Simulation summary

r2SCAN + SOC run on monoclinic PtTiS4 (C2/m) finished: spin-splitting energy ΔE (VB) = 0.00 meV, valence-band spin-splitting coefficient α = 0.00 eV Å, conduction-band spin splitting = 0.00 meV, conduction-band spin-splitting coefficient α = 0.00 eV Å